Simulation summary

When a neutral Ag-on-Sc antisite (14-fold site) in Sc4Pd2AgGa (R-3m) (32-atom cell, from the pure elements) is calculated with SG4 (remark: doubtful: it includes the strain energy of another functional's geometry), the defect formation energy is 0.82 eV.
When the neutral platinum self-interstitial (Pt_i) in AsO6PbPt (P312) (27-atom cell, from the pure elements) is calculated with r2SCAN, the defect formation energy is 2.29 eV.
We ran MS0 on a neutral Y vacancy in YTiAu6 (Pmm2) (32-atom cell, from the pure elements) (remark: doubtful: it includes the strain energy of another functional's geometry) and found that its defect formation energy is 4.53 eV.
When a neutral Zn vacancy in Ti3ZnO (Cmcm) (30-atom cell, from the pure elements) is calculated with LDA (remark: doubtful: it includes the strain energy of another functional's geometry), the defect formation energy is 2.59 eV.